Computed values

r²SCAN run on Ba2Ge3MgPd4 in #115 (remark: metallic, and in good metals electrons carry most of the heat) finished: bulk over shear modulus = 3.53, longitudinal sound speed = 3.76 km/s, transverse sound speed = 1.71 km/s, mean sound speed = 1.92 km/s, Debye temperature = 206 K, minimum lattice thermal conductivity = 0.52 W/(m K)
r2SCAN+rVV10 run on ordered Cs1.5Na0.5UTe3 in #12 finished: plasma frequency = 0.36 eV, rms Fermi velocity = 1.19 ×10⁵ m/s, resistivity times mean free path = 486 ×10⁻¹⁶ Ω m², lowest plasma frequency = 0.05 eV, highest plasma frequency = 0.50 eV, resistivity times mean free path along best axis = 259 ×10⁻¹⁶ Ω m²
r2SCAN+rVV10 run on PbBrCl in R-3m finished: mean Bader basin volume (Pb) = 25.1 Å³, mean Bader basin volume (Br) = 39.1 Å³, mean Bader basin volume (Cl) = 33.1 Å³
r2SCAN+U run on Ba3Fe2TiO8 in Ama2 finished: elastic constant (C44) = 75.3 GPa, elastic constant (C55) = 48.7 GPa, elastic constant (C66) = 42.7 GPa
r²SCAN run on GaPt3Sr3 in #12 finished: electrons per atom (filled shells, Pt 5d) = 9.4, band centre from the Fermi level (filled shells, Pt 5d) = -2.91 eV, electrons per atom (filled shells, Ga 4s) = 1.5, band centre from the Fermi level (filled shells, Ga 4s) = -6.41 eV, electrons per atom (filled shells, Ga 4p) = 2.2, band centre from the Fermi level (filled shells, Ga 4p) = -3.26 eV
r2SCAN+rVV10 run on AgCuIn2Se4 in I-4 finished: electrons per atom (filled shells, In 5p) = 1.6, electrons per atom (filled shells, Se 4p) = 4.7, band centre from the valence band top (filled shells, Se 4p) = -3.35 eV
r2SCAN+rVV10 run on C36H26S4 in P-1 finished: mean Bader basin volume (C) = 10.7 Å³, mean Bader basin volume (H) = 6.7 Å³, mean Bader basin volume (S) = 22.8 Å³
r2SCAN+rVV10 run on C5H12N2O in #15 finished: hole mass (at 15° from [10−1]) = 1.7 m_e, hole mass (along b) = 7.5 m_e, hole mass (at 12° from [101]) = 10 m_e
r²SCAN run on In3La9N2 in #164 finished: calculated band gap = 0.00 eV
r2SCAN+U+rVV10 run on MnTeF2 in R-3m (remark: elastically unstable) finished: elastic constant (C11) = 80.2 GPa, elastic constant (C12) = 56.3 GPa, elastic constant (C13) = 6.0 GPa, elastic constant (C33) = 21.1 GPa, elastic constant (C44) = -3.4 GPa, elastic constant (C14) = 0.3 GPa
r²SCAN run on SY8Zn2 in #12 finished: volume = 28.1 Å³/atom
r2SCAN+U shifted to the HSE06 gap run on Ca2ScMoO6 in P21/c finished: calculated onset above band gap = 0.62 eV, onset of direct absorption at 10 per μm = 1.98 eV, direct absorption at 589 nm = 15 per μm, efficiency of an ideal solar cell 0.5 μm thick by direct absorption = 11.5 %
r²SCAN run on Ca6InO8 in #225 (remark: metallic, and in good metals electrons carry most of the heat) finished: bulk over shear modulus = 1.70, longitudinal sound speed = 7.13 km/s, transverse sound speed = 4.09 km/s, mean sound speed = 4.55 km/s, Debye temperature = 555 K, minimum lattice thermal conductivity = 1.4 W/(m K)
r²SCAN run on V2CrCo in P4/mmm finished: quadrupole coupling size (Cr) = 7.80 MHz, highest NQR line (Cr) = 3.90 MHz, field gradient Vzz (Co) = 1.39 ×10²¹ V/m², field gradient's asymmetry (Co) = 0.00, quadrupole coupling size (Co) = 14.1 MHz, highest NQR line (Co) = 3.03 MHz
r²SCAN run on Mg2Pt9Sn in P4/mmm finished: plasma frequency = 4.24 eV, rms Fermi velocity = 3.80 ×10⁵ m/s, resistivity times mean free path = 11.3 ×10⁻¹⁶ Ω m², lowest plasma frequency = 3.32 eV, highest plasma frequency = 4.63 eV, resistivity times mean free path along best axis = 9.40 ×10⁻¹⁶ Ω m²
r²SCAN run on Au4Mg4Sr3 in #71 finished: calculated band gap with spin-orbit coupling = 0.00 eV
r²SCAN run on Ta3TiV8 in #156 finished: colour CIELAB (L*) = 84, colour CIELAB (a*) = -2, colour CIELAB (b*) = 1, colour CIELAB (C*) = 2
r2SCAN+U run on Ag2F9FeRb3 in #164 finished: electrons per atom (filled shells, F 2p) = 5.7, band centre from the Fermi level (filled shells, F 2p) = -4.25 eV
r2SCAN+U run on CsFe2F6 in C2/m finished: density = 4.12 g/cm³
r²SCAN run on B2Ir3Zn in #51 finished: states at the Fermi level = 0.29 per eV per atom
r²SCAN run on GaHfNi4 in #216 finished: absorption of a small sphere in water (400 to 700 nm) = 13 μm²/μm³, absorption of a small sphere in water (700 to 1350 nm) = 5.2 μm²/μm³
r2SCAN+rVV10 run on Br4CaGe in #12 finished: electron mass within layers = 0.41 m_e, electron density of states mass = 0.69 m_e, effective density of conduction states at 300 K = 1.4e+19 per cm³, distance to the next conduction band = 1.00 eV, hole mass = 1.2 m_e, hole mass within layers = 1.0 m_e
r2SCAN shifted to the HSE06 gap with spin–orbit coupling run on SrPb2Br6·5H2O in #15 finished: refractive index at long wavelengths = 1.98, electronic permittivity = 3.93, refractive index at 589 nm = 2.07, birefringence at long wavelengths = 0.036, birefringence at 589 nm = 0.047, Abbe number = 15
HSE06 run on I6MnNa2Sr in #146 finished: sizes of the largest moments within atomic spheres (Mn) = 4.65 μB